Calculated properties

Task: estimate the rev-vdW-DF2 result for a 2D sheet of Po2Bi2S (No. 166) (1 layer thick).
Answer: cleavage energy 0.34 J/m²

Q: What does HSE06+D3 give for a 2D sheet of Mg2Al2S3Te2 (No. 164) (2-layer)?
A: The cleavage energy is 0.20 J/m².